Computed values

| formula | symmetry | case | functional | remark | result |
|---|---|---|---|---|---|
| Zn3CuS4 | P-43m, #215 | - | hybrid DFT (HSE06) | - | mean density of states in a window of roughly ±0.2 eV centred on EF 0.449 states/eV per atom |
| ScInSi2 | P-3m1, #164 | - | DFT (r2SCAN) | - | mean density of states in a window of roughly ±0.2 eV centred on EF 0.296 states/eV per atom |
| Ag2Cu3Al5 | Cm, #8 | ε_biax = -2.4% in the (100) plane, all other strains zero | DFT-PBEsol | - | mean density of states in a window of roughly ±0.2 eV centred on EF 0.221 states/eV per atom; energy relative to the unstrained structure 15.74 meV atom⁻¹; average in-plane stress (tensile positive) -7.309 GPa |
| AuIn2 | I4/mcm, #140 | - | hybrid DFT (HSE06) | - | mean density of states in a window of roughly ±0.2 eV centred on EF 0.297 states/eV per atom |
| Ir3PdNi4 | Pmm2 | - | DFT (r2SCAN) | - | mean density of states in a window of roughly ±0.2 eV centred on EF 1.380 states/eV per atom |
| CaPdSn2 | Cmcm, #63 | - | r2SCAN-L | - | mean density of states in a window of roughly ±0.2 eV centred on EF 0.353 states/eV per atom |
| Ti6HfAl | P-6m2 | - | MS-PBEl | - | mean density of states in a window of roughly ±0.2 eV centred on EF 0.844 states/eV per atom |
| Ni7Cd | Fm-3m, #225 | - | DFT (r2SCAN) | - | mean density of states in a window of roughly ±0.2 eV centred on EF 1.050 states/eV per atom; near-EF spin polarization -70.18 %; largest on-site spin moment 0.780 μ_B |
| Ta3Mo5 | Imm2, #44 | under an applied pressure of 2 GPa | hybrid DFT (HSE06) | - | mean density of states in a window of roughly ±0.2 eV centred on EF 0.401 states/eV per atom |
| Zr4B3C | Pm-3m, #221 | - | DFT (LDA) | - | mean density of states in a window of roughly ±0.2 eV centred on EF 0.492 states/eV per atom |
| BaAg2As2 | I4/mmm, #139 | under an applied pressure of 1 GPa | DFT (r2SCAN) | - | mean density of states in a window of roughly ±0.2 eV centred on EF 0.337 states/eV per atom |
| Sc2MnNi2 | Immm | - | DFT-PBEsol | not the ground state | mean density of states in a window of roughly ±0.2 eV centred on EF 1.036 states/eV per atom; near-EF spin polarization -10.54 %; largest on-site spin moment 2.811 μ_B |
| WCo2 | Fd-3m, #227 | in the ferromagnetic phase | DFT (r2SCAN) | - | mean density of states in a window of roughly ±0.2 eV centred on EF 1.080 states/eV per atom; near-EF spin polarization -8.88 %; largest on-site spin moment 1.692 μ_B |
| VBPO | P4/nmm, #129 | - | MS2 | - | mean density of states in a window of roughly ±0.2 eV centred on EF 0.303 states/eV per atom; near-EF spin polarization 66.53 %; largest on-site spin moment 2.222 μ_B |
| Hf2Ti2C3O | R-3m, #166 | under an applied pressure of 15 GPa | rev-vdW-DF2 | - | mean density of states in a window of roughly ±0.2 eV centred on EF 0.378 states/eV per atom |
| Mg3Y3RhAgCu | P-6, #174 | - | DFT (LDA) | doubtful | mean density of states in a window of roughly ±0.2 eV centred on EF 0.834 states/eV per atom |
| CaCoPtSi2 | I-4m2, #119 | - | WC | - | mean density of states in a window of roughly ±0.2 eV centred on EF 0.504 states/eV per atom; near-EF spin polarization 13.67 %; largest on-site spin moment 0.554 μ_B |
| ordered NiGe0.5Si0.5 | P4/nmm, #129 | +3% biaxial strain parallel to (001) | WC | - | mean density of states in a window of roughly ±0.2 eV centred on EF 0.322 states/eV per atom |
| Co3Pd5 | P4/mmm, #123 | -3% biaxial strain parallel to (001) | DFT-PBEsol | - | mean density of states in a window of roughly ±0.2 eV centred on EF 0.946 states/eV per atom; near-EF spin polarization -63.24 %; largest on-site spin moment 1.938 μ_B; magnetocrystalline anisotropy K per atom (K > 0 for an easy axis) -0.009 meV atom⁻¹; magnetocrystalline anisotropy constant K (K > 0 for an easy axis) -0.113 MJ/m³; μ_orb of the most magnetic element 0.095 μ_B |
| Y3Rh2PtIn3 | P-62m, #189 | - | TPSS | doubtful | mean density of states in a window of roughly ±0.2 eV centred on EF 0.617 states/eV per atom |
| Ti3Pd5 | P4/mmm | +2.4% uniaxial strain along [100], other dimensions held | MS2 | - | mean density of states in a window of roughly ±0.2 eV centred on EF 0.635 states/eV per atom |
| CrB-type ScSi | Cmcm | +3% biaxial strain in the (100) plane, other dimensions held | DFT (LDA) | - | mean density of states in a window of roughly ±0.2 eV centred on EF 0.606 states/eV per atom; average band velocity magnitude at EF 3.826 10⁵ m/s |
| NiCo2Ga3 | P4/mmm, #123 | - | DFT (LDA) | - | mean density of states in a window of roughly ±0.2 eV centred on EF 0.522 states/eV per atom |
| BaSrIrMg | R3m | +2.4% biaxial strain in the (0001) plane | DFT-PBEsol | - | mean density of states in a window of roughly ±0.2 eV centred on EF 0.762 states/eV per atom; average band velocity magnitude at EF 3.497 10⁵ m/s; energy relative to the unstrained structure 9.845 meV atom⁻¹; average in-plane stress (tensile positive) 1.800 GPa |